Computed values

At the r2SCAN+rVV10 level, orthorhombic SrSn5Te7 (Cmcm) shows a Sr 4d PDOS at EF (states/eV/Sr atom) of 0.18, a Sn 5s PDOS at EF (states/eV/Sn atom) of 0.30, a Sn 5p PDOS at EF (states/eV/Sn atom) of 0.13, a Te 5s PDOS at EF (states/eV/Te atom) of 0.012 and a Te 5p PDOS at EF (states/eV/Te atom) of 0.52. At the r²SCAN level, Mg4Ga5Sn (P4/mmm) shows a Ga 4s PDOS at EF (states/eV/Ga atom) of 0.10, a Ga 4p PDOS at EF (states/eV/Ga atom) of 0.41, a Sn 5s PDOS at EF (states/eV/Sn atom) of 0.087 and a Sn 5p PDOS at EF (states/eV/Sn atom) of 0.33. At the r²SCAN level, orthorhombic La8YIn2 (Immm) shows a La 5d PDOS at EF (states/eV/La atom) of 1.05, a La 4f PDOS at EF (states/eV/La atom) of 0.11, an Y 4d PDOS at EF (states/eV/Y atom) of 1.02, an In 5s PDOS at EF (states/eV/In atom) of 0.061 and an In 5p PDOS at EF (states/eV/In atom) of 0.38. At the r²SCAN level, monoclinic Mn2As3 (C2/m) shows a Mn 3d PDOS at EF (states/eV/Mn atom) of 0.21, an As 4s PDOS at EF (states/eV/As atom) of 0.028 and an As 4p PDOS at EF (states/eV/As atom) of 0.27. At the r²SCAN level, rhombohedral SrPdAu2 (R-3m) shows a Sr 4d PDOS at EF (states/eV/Sr atom) of 0.27, a Pd 4d PDOS at EF (states/eV/Pd atom) of 0.18 and an Au 5d PDOS at EF (states/eV/Au atom) of 0.072. According to r²SCAN, orthorhombic NiPt2 (Pnma) has a Ni 3d PDOS at EF (states/eV/Ni atom) of 0.57 and a Pt 5d PDOS at EF (states/eV/Pt atom) of 0.57. According to r²SCAN, Ca3NiGe3 (C2/m) has a Ca 3d PDOS at EF (states/eV/Ca atom) of 0.23, a Ni 3d PDOS at EF (states/eV/Ni atom) of 0.63, a Ge 4s PDOS at EF (states/eV/Ge atom) of 0.018 and a Ge 4p PDOS at EF (states/eV/Ge atom) of 0.32. According to r²SCAN, tetragonal NbRh4In3 (I4/mmm) has a Nb 4d PDOS at EF (states/eV/Nb atom) of 0.34, a Rh 4d PDOS at EF (states/eV/Rh atom) of 0.24, an In 5s PDOS at EF (states/eV/In atom) of 0.011 and an In 5p PDOS at EF (states/eV/In atom) of 0.090. According to r2SCAN+rVV10, orthorhombic Sn2GeSe3 (Immm) has a Sn 5s PDOS at EF (states/eV/Sn atom) of 0.004, a Sn 5p PDOS at EF (states/eV/Sn atom) of 0.015, a Ge 4s PDOS at EF (states/eV/Ge atom) of 0.003, a Ge 4p PDOS at EF (states/eV/Ge atom) of 0.026 and a Se 4p PDOS at EF (states/eV/Se atom) of 0.006. At the r²SCAN level, tetragonal Mg2Rh5CuSi2 (P4/mbm) shows a Rh 4d PDOS at EF (states/eV/Rh atom) of 0.51, a Cu 3d PDOS at EF (states/eV/Cu atom) of 0.25 and a Si 3p PDOS at EF (states/eV/Si atom) of 0.24. At the r²SCAN level, orthorhombic Sc6Ni2In (Immm) shows a Sc 3d PDOS at EF (states/eV/Sc atom) of 1.01, a Ni 3d PDOS at EF (states/eV/Ni atom) of 0.33, an In 5s PDOS at EF (states/eV/In atom) of 0.012 and an In 5p PDOS at EF (states/eV/In atom) of 0.20. At the r²SCAN level, trigonal La2LuS3 (P-3m1) shows a La 5d PDOS at EF (states/eV/La atom) of 0.77, a La 4f PDOS at EF (states/eV/La atom) of 0.20, a Lu 5d PDOS at EF (states/eV/Lu atom) of 0.53, a Lu 4f PDOS at EF (states/eV/Lu atom) of 0.002 and a S 3p PDOS at EF (states/eV/S atom) of 0.063. According to r²SCAN, orthorhombic Sr2Ni3Si2 (Pmma) has a Sr 4d PDOS at EF (states/eV/Sr atom) of 0.36, a Ni 3d PDOS at EF (states/eV/Ni atom) of 0.70 and a Si 3p PDOS at EF (states/eV/Si atom) of 0.52. According to r²SCAN, rhombohedral YbHgO2 (R-3m) has an Yb 5d PDOS at EF (states/eV/Yb atom) of 0.074, an Yb 4f PDOS at EF (states/eV/Yb atom) of 0.44, a Hg 5d PDOS at EF (states/eV/Hg atom) of 0.074 and an O 2p PDOS at EF (states/eV/O atom) of 0.21. According to r²SCAN, rhombohedral Mg3Au4 (R-3) has an Au 5d PDOS at EF (states/eV/Au atom) of 0.046. According to r²SCAN, monoclinic CrTa6C3S6 (C2/m) has a Cr 3d PDOS at EF (states/eV/Cr atom) of 0.70, a Ta 5d PDOS at EF (states/eV/Ta atom) of 0.38, a C 2p PDOS at EF (states/eV/C atom) of 0.054 and a S 3p PDOS at EF (states/eV/S atom) of 0.12.